Crystal; Symmetry; Method; Elastic anisotropy index Aᵁ
Sc3Fe4P4; Immm; r2SCAN; 1.7
Ta2Co3Si; P63/mmc, No. 194; r2SCAN; 0.29
Ta2Ni9Cu; P4/mmm, No. 123; r2SCAN; 0.82
La2Pt3AlSi4; P-4m2, No. 115; r2SCAN; 0.11
La2RhIr3P4; P-4m2, No. 115; r2SCAN; 0.18
MnZr2TiS6; R3, No. 146; r2SCAN; 0.19
ErPt2Si; Pnma, No. 62; r2SCAN; 0.44
Sc2IrSi2; P4/mbm, No. 127; r2SCAN; 5.6
La2Ni2Ag; P4/mbm; r2SCAN; 2.7
LaScAs; P4/nmm, No. 129; r2SCAN+rVV10; 0.05
HfRhIn; P-62m, No. 189; r2SCAN; 1.9
AgGe3Te4; Pm, No. 6; r2SCAN+rVV10; 2.1